r2SCAN+rVV10 gives Ca1 La2 Se6 Zr1 [P2₁/c, no. 14] a net magnetization of 0.00 μ_B/atom.